First-principles data

We ran WC on W2NbRu2Cu (space group P4mm) (remark: doubtful: it includes the strain energy of another functional's geometry) and found that its formation energy is 0.11 eV per atom.
We ran r²SCAN+SOC on Ti3Au2Ga (space group P4/mmm) and found that its formation energy is -0.47 eV per atom.
When TaGeSi (space group Cmmm) is calculated with r²SCAN+SOC, the formation energy is -0.24 eV per atom.
When Zr2TaB6 (space group P6/mmm) is calculated with DFT-LDA (remark: doubtful: it includes the strain energy of another functional's geometry), the formation energy is -0.97 eV per atom.
When GaAlBi2 (space group R3m) is calculated with SCAN (remark: doubtful: it includes the strain energy of another functional's geometry), the formation energy is 0.01 eV per atom.
When ZnHg4S4Te (space group I-4) is calculated with HSE, the formation energy is -0.37 eV per atom.
We ran SevenNet-0+D3(BJ) (machine-learned potential) on BiSeCl (space group P2_1/m) and found that its formation energy is -0.77 eV per atom.
When In2GaAl2N5 (space group R3m) is calculated with MACE-MPA-0 (machine-learned potential), the formation energy is -0.58 eV per atom.
When BaNiCu (space group P-6m2) is calculated with r²SCAN+rVV10, the formation energy is 0.13 eV per atom.
When YSc3S8 (space group P1) is calculated with GGA-PBEsol, the formation energy is -1.67 eV per atom.
We ran HSE06+D3(BJ) on TeSe2 (space group R-3m) (remark: doubtful: it includes the strain energy of another functional's geometry) and found that its formation energy is 0.06 eV per atom.
We ran SOGGA on Sr2CaSe3 (space group P-3m1) and found that its formation energy is -2.00 eV per atom.
We ran HSE on YVO4 (space group Cmcm) (remark: doubtful: it includes the strain energy of another functional's geometry) and found that its formation energy is -3.13 eV per atom.
We ran N12 on W2Co (space group I4/mcm) and found that its formation energy is 0.02 eV per atom.
We ran optB86b-vdW on Sn3AuN (space group Pm-3m) and found that its formation energy is 0.38 eV per atom.
We ran MACE-MPA-0 (machine-learned potential) on ZnHg3Se4 (space group R3m) and found that its formation energy is -0.32 eV per atom.
When NaIn2GaI4 (space group P2/m) is calculated with r²SCAN, the formation energy is -0.81 eV per atom.
We ran HSE on Ag2FeBr4 (space group Cmmm) and found that its formation energy is -0.75 eV per atom.
We ran r²SCAN+D3(BJ) on CaZn2WO6 (space group R3) and found that its formation energy is -2.28 eV per atom.
We ran optB88-vdW on NiSnGe (space group F-43m) and found that its formation energy is -0.13 eV per atom.
We ran DFT-LDA on BiSbTi4O11 (space group Cm) and found that its formation energy is -2.79 eV per atom.
When ScHf2Rh3 (space group P4/mmm) is calculated with AM05, the formation energy is -0.88 eV per atom.
We ran r²SCAN on YScSi (space group I4/mmm) and found that its formation energy is -0.75 eV per atom.
When MoRu2Co (space group P4/mmm) is calculated with GGA-PBEsol, the formation energy is -0.01 eV per atom.
When Fe2PdAl3 (space group P-3m1) is calculated with GGA-PBEsol, the formation energy is -0.53 eV per atom.
When MgHfCu2 (space group P4/mmm) is calculated with DFT-LDA, the formation energy is -0.10 eV per atom.
We ran r²SCAN on ZrGaTl2 (space group I4/mmm) and found that its formation energy is -0.06 eV per atom.
When Rh4NiPtAl6 (space group I4/mmm) is calculated with optB88-vdW, the formation energy is -0.95 eV per atom.
When Ag4Ti2S2Te3Se (space group P1) is calculated with r²SCAN, the formation energy is -0.57 eV per atom.
When LiZrBi (space group P4/nmm) is calculated with r²SCAN, the formation energy is -0.40 eV per atom.
When ZnSnPAs (space group I2_12_12_1) is calculated with DFT-LDA (remark: doubtful: it includes the strain energy of another functional's geometry), the formation energy is -0.16 eV per atom.
When Sr2CdO3 (space group Immm) is calculated with r²SCAN+D3(BJ), the formation energy is -2.45 eV per atom.